First-principles data

oxidation of the Ge–Si bond in the SiGe cluster model GeH(GeH₃)(SiH₃)-SiH₃ by H₂O₂ in aqueous solution, 3 extra explicit H2O, [etchant] = 1 M, multistep oxidation pathway
functional: r²SCAN-D4/SMD//B3LYP-D4
remark: this method missed its lab check; no saddle was found, so a constrained structure stands in for it
Gibbs energy of the first transition state relative to the separated reactants (Si-O forms, Ge-Si breaks and 2 H transfers, 25 °C): 106.5 kJ/mol

the aqueous cleavage of the Si-Ge bond of SiH(SiH3)2-GeH3 (a cluster model of SiGe) by HF, 3 further explicit waters, etchant at 1 mol/L, associative path
functional: r²SCAN-D4/SMD//B3LYP-D4
remark: this method missed its lab check; in ωB97M-V/SMD it lies below a neighboring minimum, so is no barrier from that side
free energy of TS1 with respect to the isolated reactants at 25 °C (Si–F formation with 2 H transfers): 72.5 kJ mol⁻¹
Gibbs free energy of TS3 (H transfer) relative to the separated reactants at 25 °C: 100.0 kJ mol⁻¹

the aqueous oxidation of the Si-H bond of Si-H at a corner of a ten-atom cage cut from silicon and capped with H, as on a (111) face (a cluster model of silicon) by H2O2, 3 further explicit waters, etchant at 1 mol/L, multistep oxidation
functional: LC-ωPBE-D3(BJ)/SMD//B3LYP-D4
remark: this method missed its lab check; in ωB97M-V/SMD it lies below a neighboring minimum, so is no barrier from that side
free energy of TS1 with respect to the isolated reactants at 25 °C (Si–O formation with 2 H transfers): 111.0 kJ mol⁻¹

the aqueous cleavage of the Si-Si bond of SiH(SiH3)F-SiH3 (a cluster model of silicon) by water, 3 further explicit waters, in pure water, associative path
functional: LC-ωPBE-D3(BJ)/SMD//B3LYP-D4
remark: this method missed its lab check; in ωB97M-V/SMD it lies below a neighboring minimum, so is no barrier from that side
free energy of TS1 with respect to the isolated reactants at 25 °C (Si–O formation with 2 H transfers): 59.2 kJ mol⁻¹

aqueous cleavage of the Ge-F bond of [GeF5-F]²⁻ by OH⁻, extra explicit H2O: 3, etchant: 1 mol/L, mechanism: dissociative
functional: ωB97M-V/C-PCM//B3LYP-D4
remark: this method missed its lab check; no saddle was found, so a constrained structure stands in for it; continuum solvation is poor at so high a charge
Gibbs energy of the first transition state relative to the separated reactants (Ge-F breaks, 25 °C): 156.3 kJ/mol
free energy of the Ge–O bond-forming/H-transfer transition state TS2 at 25 °C relative to the reactants at infinite separation: 148.8 kJ mol⁻¹

the aqueous cleavage of the Sn-O bond of Sn(OH)3-OSn(OH)3 (a cluster model of SnO2) by F⁻, no further explicit waters, etchant at 1 mol/L, a path on which the metal first binds the new group
functional: ωB97M-V/C-PCM//B3LYP-D4
remark: this method missed its lab check; in ωB97M-V/SMD it lies below a neighboring minimum, so is no barrier from that side; includes the metal's uptake of water; the metal may hold too few waters; with so few waters the separated reactants lie too high, so the etchant seems too reactive; forms with a further bridge, which can be much lower, were left out
free energy of the Sn–F bond-forming transition state TS1 relative to the isolated reactants at 25 °C: -57.2 kJ mol⁻¹

the aqueous cleavage of the Si-O bond of Si(OH)2-O in the ring Si(OH)2O(Si(OH)2O)2 (a cluster model of strained SiO2) by water, 3 further explicit waters, in pure water, associative path
functional: r²SCAN-D4/SMD//B3LYP-D4
remark: this method missed its lab check; in ωB97M-V/SMD it lies below a neighboring minimum, so is no barrier from that side
free energy of TS1 with respect to the isolated reactants at 25 °C (Si–O formation with 2 H transfers): 55.6 kJ mol⁻¹

hydrolytic P–O scission by H₃O⁺(aq) in PO(OH)₂-OSi(OH)₃ (PSG cluster model), 3 additional explicit water molecules, 1 M etchant, associative mechanism
functional: LC-ωPBE-D3(BJ)/SMD//B3LYP-D4
remark: this method missed its lab check; in ωB97M-V/SMD it lies below a neighboring minimum, so is no barrier from that side; probably too high, as the hydronium must stay beside the bond
free energy of TS1 (P–O formation with H transfer) relative to the isolated reactants at 25 °C: 105.3 kJ mol⁻¹